Formula  Case  Method  Remark  Result
a 4-atom Mn cluster on α-cristobalite SiO2(101) with 4.9 F per nm²  lowest form found, unreacted with the surface  rev-vdW-DF2  the same calculation in r2SCAN+rVV10 missed its lab check; rests on an intact structure that is metastable against reacting with the surface; the flat form isn't level  energy gain per atom on clustering of isolated adatoms (positive if clustering is favorable) 1.05 eV; dissociation energy for loss of one atom as an isolated adatom 1.46 eV; cluster binding energy per atom with respect to atoms in vacuum (> 0 if bound) 1.18 eV; dissociation energy into adsorbed 2-atom and 2-atom clusters 2.17 eV
a 3-atom Nb cluster on bare GaAs(110)  lowest form found, unreacted with the surface  r²SCAN+rVV10  this method missed its lab check; an atom lies within the surface; the flat form isn't level  energy gain per atom on clustering of isolated adatoms (positive if clustering is favorable) 1.19 eV; E_f/atom, referenced to the bulk metal 1.30 eV; cluster binding energy per atom with respect to atoms in vacuum (> 0 if bound) 5.46 eV